* HfNi5P4 (Immm): r2SCAN field gradient Vzz (Hf) 9.15 ×10²¹ V/m², field gradient's asymmetry (Hf) 0.05, quadrupole coupling size (Hf) 745 MHz, highest NQR line (Hf) 160 MHz
* cubic perovskite SrGeO₃: r2SCAN field gradient Vzz (Sr) 0.00 ×10²¹ V/m², field gradient Vzz (Ge) 0.00 ×10²¹ V/m², field gradient Vzz (O) 13.0 ×10²¹ V/m², field gradient's asymmetry (O) 0.00, quadrupole coupling size (O) 8.06 MHz, highest NQR line (O) 2.42 MHz
* Pd2RuSe2 (Ibam): r2SCAN field gradient Vzz (Ru) -3.27 ×10²¹ V/m², field gradient's asymmetry (Ru) 0.14, quadrupole coupling size (Ru) 36.3 MHz, highest NQR line (Ru) 10.9 MHz, field gradient Vzz (Se) -5.26 ×10²¹ V/m², field gradient's asymmetry (Se) 0.06
* CuWO₃F₂ (P2₁/m): r2SCAN field gradient Vzz (Cu) -15.0 ×10²¹ V/m², field gradient's asymmetry (Cu) 0.12, quadrupole coupling size (Cu) 80.0 MHz, highest NQR line (Cu) 40.1 MHz, field gradient Vzz (W) -16.2 ×10²¹ V/m², field gradient's asymmetry (W) 0.76